rev-vdW-DF2 run on reaction Ti(CH3CH(CH3)O)2(NH)* → Ti(CH3CH(CH3)O)2* + NH* on N/Ti-terminated TiN(100) finished: transition-state Ti–N bond length for the bond being broken = 3.03 Å, imaginary frequency of the transition state (magnitude, rigid slab) = 123 cm^-1, total net Bader charge of the adsorbed species in the TS geometry = -0.88 e, ZPE correction to the forward barrier = -0.01 eV